{"compound": "CCHC(C)CHO(ads) on Ru(10-11)", "method": "rev-vdW-DF2", "q_ads (Bader) [e]": -1.39, "ΔΦ (after minus before adsorption) at one adsorbate per 0.93 nm² [eV]": -0.46, "highest harmonic wavenumber of the adsorbate [1/cm]": 3030}
{"compound": "Mo(110) with one threefold-site O atom per two top-layer Mo atoms (2×1 periodicity)", "system": "C atom (in C5HF6O2; bonded to 3 F and C; one of 2 alike) of reacted hexafluoroacetylacetone (enol) (split into C5HF6O2 (on Mo) and H (on O)), at a coverage of 0.89/nm²", "method": "r²SCAN+rVV10", "remark": "other products may be lower", "C-F bond length (min) [angstrom]": 1.34, "maximum C–F bond length [angstrom]": 1.35, "d_C-C [angstrom]": 1.50, "vertical position with respect to the top non-H surface atom prior to adsorption [angstrom]": 2.5}
{"compound": "SiClF3 adsorbed on Si/Ti-terminated Ti5Si3(0001)", "method": "rev-vdW-DF2", "remark": "this method missed its lab check on binding energies; the program warned about an electronic state; some starts fell apart, so it may be short-lived", "Gibbs adsorption energy within the harmonic approximation at 200 °C and 10 Pa [eV]": -0.55, "Gibbs adsorption energy within the harmonic approximation at 300 °C and 10 Pa [eV]": -0.29, "Gibbs adsorption energy within the harmonic approximation at 400 °C and 10 Pa [eV]": -0.03}
{"compound": "elemental silicon (Si)", "system": "C–Sb defect pair (C_i–Sb_Si), charge 0, Cs symmetry, local vibrational mode: the highest of 3", "method": "r2SCAN", "mode kinetic energy fraction on the defect C": 0.82, "higher of the kinetic energy distribution (KED) fractions for the 2 silicon atoms 1.77 Å from the defect's carbon": 0.08, "kinetic energy distribution (KED) fraction for one silicon atom 1.80 Å from the defect's carbon": 0.08, "mode KE fraction on one Si at 1.77 Å from defect C (lower of 2 values)": 0.02, "angular deviation from ⟨110⟩ of the motion of the carbon atom in the defect [°]": 12}